Calculations on GdGa (Cmcm) (+1% equibiaxial strain in (001), other strain components zero) with PET-OMat-S (machine-learned potential) yield an energy relative to the unstrained cell of 2.058 meV/atom and a mean in-plane stress, positive in tension of 1.314 GPa.
With PET-OMat-S+D3(BJ) (machine-learned potential), we obtain for Y2Sc3N5 (R-3m) (+1% equibiaxial strain in (0001), other strain components zero) an energy relative to the unstrained cell of 3.431 meV/atom and a mean in-plane stress, positive in tension of 4.347 GPa.
With DFT-r2SCAN, we obtain for silica (C2221) (+2% [001] uniaxial strain) an energy relative to the unstrained cell of 0.518 meV/atom and a uniaxial stress, positive in tension of 0.898 GPa.
With DFT-PBE, we obtain for LaScBiAlO6 (R3) (+5.4% shear strain between [11-20] and [1-100]) an energy relative to the unstrained cell of 8.785 meV/atom and a shear stress of 3.854 GPa.
With DFT (LDA), we obtain for I-gold(I) bromide (I41/amd) (biaxially strained by +2% in the (110) plane) (remark: doubtful: it relaxed to a cell whose proportions differ from the given one's by over 8%) an energy relative to the unstrained cell of 1.570 meV/atom and a mean in-plane stress, positive in tension of 0.499 GPa.
Calculations on Al2Ga2P3As (Pm) (-1.6% uniaxial strain along [100]) with PET-OMAD-S (machine-learned potential) yield an energy relative to the unstrained cell of 2.440 meV/atom and a uniaxial stress, positive in tension of -2.348 GPa.
With MACE-MPA-0 (machine-learned potential), we obtain for zinc-blende BP (F-43m) (+1.5% biaxial strain in the (001) plane) an energy relative to the unstrained cell of 3.206 meV/atom and a mean in-plane stress, positive in tension of 2.941 GPa.
Calculations on BaSrTiPbO6 (Pmm2) (biaxially strained by +2.4% in the (001) plane) with PET-OMat-S (machine-learned potential) yield an energy relative to the unstrained cell of 11.44 meV/atom and a mean in-plane stress, positive in tension of 5.016 GPa.
Calculations on magnesium germanium nitride (R3m) (biaxially strained by -0.8% in the (0001) plane) with DFT-PBEsol yield an energy relative to the unstrained cell of 1.722 meV/atom and a mean in-plane stress, positive in tension of -2.746 GPa.
Calculations on ZrNbN2 (I41/amd) (+3% biaxial strain in the (001) plane) with DFT-PBE (remark: doubtful: it includes the strain energy of another functional's geometry) yield an energy relative to the unstrained cell of -1.647 meV/atom.
Calculations on PdPt2Co3O6 (C2/m) (biaxially strained by -2.4% in the (001) plane) with PET-OMat-S (machine-learned potential) yield an energy relative to the unstrained cell of 14.21 meV/atom and a mean in-plane stress, positive in tension of -9.467 GPa.
With PET-OMAD-S (machine-learned potential), we obtain for Ge2Bi2Te5 (Cm) (biaxially strained by +1% in the (010) plane) an energy relative to the unstrained cell of 1.396 meV/atom and a mean in-plane stress, positive in tension of 0.710 GPa.
Calculations on In2GeSiO7 (Cm) (biaxially strained by -0.8% in the (100) plane) with SevenNet-0 (machine-learned potential) yield an energy relative to the unstrained cell of 0.970 meV/atom and a mean in-plane stress, positive in tension of -1.509 GPa.
With PET-OMAD-S (machine-learned potential), we obtain for Al2NP (P3m1) (biaxially strained by +1% in the (11-20) plane) an energy relative to the unstrained cell of 2.118 meV/atom and a mean in-plane stress, positive in tension of 2.115 GPa.
Calculations on InGaAl2AsSb3 (Pm) (+2% [010] uniaxial strain) with MACE-MPA-0 (machine-learned potential) yield an energy relative to the unstrained cell of 2.145 meV/atom and a uniaxial stress, positive in tension of 1.161 GPa.
With PET-OMat-S+D3(BJ) (machine-learned potential), we obtain for HfPtSe4 (P2/m) (biaxially strained by +1.5% in the (100) plane) an energy relative to the unstrained cell of 3.412 meV/atom and a mean in-plane stress, positive in tension of 1.597 GPa.
Calculations on W2MoO9 (Cmmm) (-0.75% [010] uniaxial strain) with PET-OMat-S (machine-learned potential) yield an energy relative to the unstrained cell of 0.950 meV/atom and a uniaxial stress, positive in tension of -2.561 GPa.
Calculations on PbGeCS (P3m1) (-1.5% biaxial strain in the (0001) plane, other dimensions held) with PBE+D3 yield an energy relative to the unstrained cell of 7.179 meV/atom and a mean in-plane stress, positive in tension of -3.718 GPa.
With DFT-PBE, we obtain for gallium oxide (R-3) (-2.4% [0001] uniaxial strain) (remark: doubtful: it includes the strain energy of another functional's geometry) an energy relative to the unstrained cell of 9.583 meV/atom.
Calculations on LiBiTi2O6 (R3) (biaxially strained by -2% in the (0001) plane) with r2SCAN+SOC yield an energy relative to the unstrained cell of 8.003 meV/atom and a mean in-plane stress, positive in tension of -5.723 GPa.
Calculations on L12 PdCu3 (Pm-3m) (+2% biaxial strain in the (111) plane, other dimensions held) with MEAM (force field) yield an energy relative to the unstrained cell of 10.27 meV/atom and a mean in-plane stress, positive in tension of 6.426 GPa.
With GFN1-xTB (tight binding), we obtain for zinc-blende indium phosphide (biaxially strained by +2% in the (001) plane) an energy relative to the unstrained cell of 5.024 meV/atom and a mean in-plane stress, positive in tension of 1.504 GPa.
Calculations on In3Al3AsSb5 (Pmm2) (+2% equibiaxial strain in (001), other strain components zero) with DFT-PBEsol yield an energy relative to the unstrained cell of 8.286 meV/atom and a mean in-plane stress, positive in tension of 2.068 GPa.
Calculations on ordered Hf0.5Ti0.5O2 (Pc) (-1.5% [001] uniaxial strain) with DFT-r2SCAN yield an energy relative to the unstrained cell of 2.660 meV/atom and a uniaxial stress, positive in tension of -5.045 GPa.